Simulation summary

Q: What does HSE06 give for Tb on Rb's site in RbNbO3 (P4mm) (remark: further charges may be stable; 4f levels left out)?
A: The charge-state transition level (2+/1+) referenced to the VBM is 3.01 eV, the charge-state transition level (2+/1+) under the CBM is 0.06 eV, the charge-state transition level (1+/0) referenced to the VBM is 3.05 eV and the donor ionization energy (1+/0) is 0.01 eV.

Task: estimate the r2SCAN+rVV10 with HSE06 band edges result for a sodium-for-germanium substitution in alpha-germanium(II) telluride (#160).
Answer: acceptor ionization energy (0/1-) 0.00 eV and charge-state transition level (0/1-) under the CBM 0.72 eV

Q: What does r2SCAN with HSE06 band edges give for Se on Ga's site in GaPSeS3 (P1)?
A: The charge-state transition level (1+/0) referenced to the VBM is 0.99 eV, the donor ionization energy (1+/0) is 2.15 eV, the acceptor ionization energy (0/1-) is 1.50 eV and the charge-state transition level (0/1-) under the CBM is 1.63 eV.

Q: What does HSE06 give for a carbon-for-arsenic substitution in zincblende aluminium arsenide?
A: The acceptor ionization energy (0/1-) is 0.10 eV and the charge-state transition level (0/1-) under the CBM is 2.00 eV.

Task: estimate the DD-RSH-CAM result for Mg on Ga's site in GaAl3N4 (Pmn21) (remark: further charges may be stable).
Answer: acceptor ionization energy (0/1-) 1.18 eV and charge-state transition level (0/1-) under the CBM 4.56 eV

Q: What does r2SCAN with HSE06 band edges give for an aluminum-for-germanium substitution in LBGO stillwellite (#144) (remark: further charges may be stable)?
A: The acceptor ionization energy (0/1-) is 1.20 eV and the charge-state transition level (0/1-) under the CBM is 4.89 eV.

Q: What does DD-RSH-CAM give for a lithium-for-zinc substitution in ZnSn2O5 (#63)?
A: The charge-state transition level (1+/1-) referenced to the VBM is 2.02 eV and the charge-state transition level (1+/1-) under the CBM is 2.27 eV.

Task: estimate the HSE06 result for antisite arsenic on the sulfur sublattice in Al5As3S3 (#25) (site multiplicity 2, Wyckoff letter h, frac. coords 0.5 0.34 0.27).
Answer: acceptor ionization energy (0/1-) 0.85 eV and charge-state transition level (0/1-) under the CBM 1.46 eV